| Compound | Space group | Case | Method | Result | observed |
|---|---|---|---|---|---|
| gallium(III) telluride | Cc, monoclinic | - | the RPA on the bulk modulus (on r2SCAN's orbitals) | RPA bulk modulus 31.7 GPa | - |
| N1 Sc3 Zn1 | Imma, orthorhombic | - | r2SCAN meta-GGA | magnetic moment per atom 0.00 μB/atom | - |
| B1 Li1 Si1 | P63mc, hexagonal | - | diffusion Monte Carlo on cohesion (with LDA's fixed nodes) | DMC cohesive energy 4.18 eV per atom | - |
| S1 Sc2 Se2 | Fddd, orthorhombic | - | r2SCAN+rVV10 | magnetic moment per atom 0.00 μB/atom | - |
| Ga2 Mn1 Ni9 | P4/mmm, tetragonal | - | r2SCAN meta-GGA | magnetic moment per atom 0.61 μB/atom | - |
| (100)-oriented Al12 Fe7 surface | P-1, triclinic | - | r2SCAN meta-GGA | surface energy γ 1.68 J/m² | - |
| Al1 Ga1 Sb2 | R3m, rhombohedral | - | DD-RSH-CAM with spin-orbit coupling | computed band gap Eg 0.99 eV | - |
| (111)-oriented Co2 Ga4 Mn1 surface | P4/mmm, tetragonal | - | r2SCAN meta-GGA | WF 4.32 eV | - |
| Ge3 Sc5 | P63/mcm, hexagonal | - | r2SCAN meta-GGA | ρ 4.57 g/cm^3; signed distance to the hull of all other phases (positive above) -107 meV per atom; crystal binding energy relative to isolated atoms 4.89 eV per atom; electronic density of states at the Fermi level N(EF) 0.55 per eV per atom | - |
| pyrite-type MgSe2 | - | - | derived from diffusion Monte Carlo on cohesion (with LDA's fixed nodes) and from the RPA on formation and cohesion (on r2SCAN's orbitals) | cohesive energy missed by the RPA 0.13 eV per atom | - |
| (0001)-oriented Sb1 Si1 Te3 surface | R-3, rhombohedral | - | r2SCAN+rVV10 | ionization potential (IP) 4.95 eV | - |
| Ag1 Rh1 S2 | P21/m, monoclinic | - | r2SCAN meta-GGA | energy to release solid elemental sulfur 0.59 eV per S atom; mass fraction released as S in the first step 5.8 % | - |
| RbMo3Se3 | P63/m | - | r2SCAN meta-GGA | ρ 5.87 g/cm^3; signed distance to the hull of all other phases (positive above) -83 meV per atom; crystal binding energy relative to isolated atoms 4.46 eV per atom | - |
| potassium hexafluorogallate | Fm-3m, cubic | - | r2SCAN+rVV10 | magnetic moment per atom 0.00 μB/atom | - |
| TlCuMnS2 | I-4m2 | - | r2SCAN meta-GGA | maximum local magnetic moment 3.92 μ_B; magnetization 0.00 T; energy gain of the FM state over the most stable alternative spin configuration -177 meV per magnetic atom | - |
| Al3 Fe4 Mn1 | P4/mmm, tetragonal | - | r2SCAN meta-GGA | volume 12.8 Å³ per atom | - |
| iron tungstate | P-1, triclinic | - | HSE06 hybrid DFT | computed minimum direct energy gap 2.62 eV; ρ 7.47 g/cm^3; signed distance to the hull of all other phases (positive above) -69 meV per atom | FeWO4 (ferberite, P2/c): density = 7.4 g/cm³ |
| Hf1 Ni4 P2 | P42/mnm, tetragonal | - | r2SCAN meta-GGA | shear elastic modulus 87 GPa; modulus of elasticity 230 GPa | - |
| Cd1 Mg2 Se3 | Cc, monoclinic | - | r2SCAN meta-GGA | ΔHf -1.23 eV per atom | - |
| Ru2Ge3 | P-4c2 | (112) surface | r2SCAN meta-GGA | WF 4.53 eV | - |
| (100)-oriented Fe2 Ga1 Mn1 surface | Immm, orthorhombic | - | r2SCAN meta-GGA | WF 3.81 eV | - |
| Fe7 Ir1 | Im-3m, cubic | - | PBEsol+DMFT at 600 K with a fixed double counting | magnetic-ion character at the poorer band edge in DMFT, set to 0 if gapless or if a wide band determines the gap 0.00 %; DMFT average long-lived local moment per Fe atom 2.11 μ_B | - |
| Cu3 Mn4 O12 Sr1 | Im-3, cubic | - | r2SCAN+DMFT at 600 K, paramagnetic | largest equal-time local moment ⟨m_z²⟩^(1/2) from dynamical mean-field theory (DMFT) 3.09 μ_B; largest long-lived local moment along one axis in paramagnetic DMFT 2.90 μ_B; Eg (DMFT, paramagnetic) 1.77 eV | - |
| Ag1 Sb4 Se7 | P-3m1, trigonal | - | r2SCAN+rVV10 | bulk modulus B 39 GPa | - |